When ordered SeBr1.5Cl0.5 in #146 is calculated with r²SCAN+D4, the density is 3.77 g cm⁻³ and the energy above the convex hull of competing phases is 166 meV/atom. When NaCaSb in #62 is calculated with r²SCAN+rVV10, the density is 3.57 g cm⁻³, the energy above the convex hull of competing phases is -46 meV/atom and the cohesive energy Ec is 3.01 eV atom⁻¹. We ran r²SCAN on hunchunite (Au2Pb) and found that its density is 15.35 g cm⁻³, its energy above the convex hull of competing phases is 14 meV/atom, its cohesive energy Ec is 3.28 eV atom⁻¹ and its DOS at EF is 0.18 per eV per atom. We ran r²SCAN on GdCdZn in P63/mmc and found that its density is 8.24 g cm⁻³, its cohesive energy Ec is 2.54 eV atom⁻¹ and its DOS at EF is 0.644 per eV per atom. When Ca2AsI in R-3m is calculated with r²SCAN+rVV10, the density is 3.85 g cm⁻³, the energy above the convex hull of competing phases is -42 meV/atom and the cohesive energy Ec is 3.89 eV atom⁻¹. Experimentally, NaMnCl3 (ilmenite type, R-3) has a density of 2.62 g/cm³ (293 K, immersion in toluene). We ran r²SCAN+U on NaMnCl3 (sodium manganese trichloride) in #62 and found that its density is 2.77 g cm⁻³ and its energy above the convex hull of competing phases is 13 meV/atom. We ran r²SCAN on NaBiSnS4 in #62 and found that its density is 4.83 g cm⁻³, its energy above the convex hull of competing phases is 29 meV/atom and its cohesive energy Ec is 3.32 eV atom⁻¹. When Mg5TeO6(TeO3)2 in #146 is calculated with r²SCAN+rVV10, the density is 4.65 g cm⁻³, the energy above the convex hull of competing phases is 76 meV/atom and the cohesive energy Ec is 4.64 eV atom⁻¹. We ran r²SCAN on WSi2N4 in #194 and found that its density is 6.71 g cm⁻³, its energy above the convex hull of competing phases is -74 meV/atom and its cohesive energy Ec is 6.32 eV atom⁻¹. Experiment gives V2O5 (Pmmn) a density of 3.35 g/cm³ (298 K). When shcherbinaite (vanadium(V) oxide) is calculated with r²SCAN+U, the density is 3.38 g cm⁻³. When LiFeScS3 in #182 is calculated with r²SCAN, the density is 3.32 g cm⁻³, the energy above the convex hull of competing phases is 64 meV/atom and the cohesive energy Ec is 4.66 eV atom⁻¹. We ran r²SCAN+rVV10 on AgMn2Se3 in #36 and found that its density is 5.08 g cm⁻³, its cohesive energy Ec is 3.61 eV atom⁻¹ and its DOS at EF is 0.35 per eV per atom. We ran r²SCAN on Fe5Pt3N in I-4m2 and found that its density is 12.88 g cm⁻³, its energy above the convex hull of competing phases is 36 meV/atom, its cohesive energy Ec is 5.25 eV atom⁻¹ and its DOS at EF is 0.55 per eV per atom. We ran r²SCAN on Li3Mn2NiP3 in #129 and found that its density is 3.42 g cm⁻³, its energy above the convex hull of competing phases is 35 meV/atom, its cohesive energy Ec is 3.60 eV atom⁻¹ and its DOS at EF is 0.15 per eV per atom. When Na5LaSe4 in #122 is calculated with r²SCAN+rVV10, the density is 3.83 g cm⁻³ and the cohesive energy Ec is 3.45 eV atom⁻¹. When K2NiSb2 in #63 is calculated with r²SCAN, the density is 3.77 g cm⁻³, the energy above the convex hull of competing phases is 136 meV/atom, the cohesive energy Ec is 2.62 eV atom⁻¹ and the DOS at EF is 0.55 per eV per atom. We ran r²SCAN on FeCr3S6 in #146 and found that its density is 3.63 g cm⁻³ and its cohesive energy Ec is 4.18 eV atom⁻¹. We ran r²SCAN+rVV10 on MnMoTeO6 in #18 and found that its density is 5.22 g cm⁻³, its energy above the convex hull of competing phases is 31 meV/atom and its cohesive energy Ec is 5.04 eV atom⁻¹. When Li2CaBeN2 in P-421m is calculated with r²SCAN, the density is 2.08 g cm⁻³ and the cohesive energy Ec is 3.95 eV atom⁻¹. We ran r²SCAN on CoInCrS4 in #74 and found that its density is 4.36 g cm⁻³, its energy above the convex hull of competing phases is 42 meV/atom and its cohesive energy Ec is 3.98 eV atom⁻¹. We ran r²SCAN on Pd4B in #21 (non-spin-polarized) and found that its density is 10.56 g cm⁻³, its cohesive energy Ec is 4.69 eV atom⁻¹ and its DOS at EF is 0.382 per eV per atom. We ran r²SCAN on LaNi2Sn2 in #11 (non-spin-polarized) and found that its density is 8.08 g cm⁻³, its cohesive energy Ec is 4.53 eV atom⁻¹ and its DOS at EF is 0.61 per eV per atom. We ran r²SCAN on MnMo2N3 in P4/mmm and found that its density is 7.36 g cm⁻³, its cohesive energy Ec is 5.06 eV atom⁻¹ and its DOS at EF is 0.364 per eV per atom. We ran r²SCAN on Ag5O(SO4)2 in I4mm and found that its density is 5.47 g cm⁻³, its energy above the convex hull of competing phases is 80 meV/atom, its cohesive energy Ec is 3.67 eV atom⁻¹ and its DOS at EF is 0.51 per eV per atom. When Cs3Cu2O4 in #63 is calculated with r²SCAN+rVV10, the density is 5.51 g cm⁻³, the energy above the convex hull of competing phases is 1 meV/atom and the cohesive energy Ec is 3.67 eV atom⁻¹. We ran r²SCAN+rVV10 on HfNBr (hafnium nitride bromide) in #129 and found that its density is 7.95 g cm⁻³, its energy above the convex hull of competing phases is 180 meV/atom and its cohesive energy Ec is 6.09 eV atom⁻¹. We ran r²SCAN on TlAu3S2 in P-3m1 and found that its density is 9.12 g cm⁻³, its energy above the convex hull of competing phases is 74 meV/atom and its cohesive energy Ec is 3.23 eV atom⁻¹. Experiment gives ZnO (P63mc) a cohesive energy of 174 kcal/mol (four-coordinate structure). Experiment gives ZnO (zincite, P63mc) a density of 5.66 g/cm³ (293 K). We ran r²SCAN on BCT-zinc oxide and found that its density is 5.47 g cm⁻³, its energy above the convex hull of competing phases is 33 meV/atom and its cohesive energy Ec is 3.76 eV atom⁻¹. When NaBaCeBiO6 in #216 is calculated with r²SCAN, the density is 6.35 g cm⁻³, the energy above the convex hull of competing phases is 77 meV/atom and the cohesive energy Ec is 4.98 eV atom⁻¹. When V3CAs in #62 is calculated with r²SCAN, the density is 6.56 g cm⁻³, the energy above the convex hull of competing phases is 23 meV/atom, the cohesive energy Ec is 5.50 eV atom⁻¹ and the DOS at EF is 0.64 per eV per atom. We ran r²SCAN on Hf3Ni3Sb4 in R3m (no spin) and found that its density is 9.37 g cm⁻³ and its cohesive energy Ec is 4.90 eV atom⁻¹. We ran r²SCAN+U on CrVO3(OH) in #6 and found that its density is 4.47 g cm⁻³ and its energy above the convex hull of competing phases is 19 meV/atom.